Task: estimate the HISS result for an As dangling bond (backed by one As, one Ga and one In) with added NH2 near the interface of Al2O3 on As-terminated In0.5Ga0.5As(001) (1.3 Å into the In0.5Ga0.5As from interface 2, the lower As-terminated (001) face of In0.5Ga0.5As against Al2O3) (remark: one site in one model; a lower structure may be missing; the passivant also bonds to other atoms; the defect moves or rebonds away from this site; its depth differs with its charge; the same calculation in HSE06 missed its lab check).
Answer: 0/-2 trap level above the In$_{0.5}$Ga$_{0.5}$As valence band edge 0.84 eV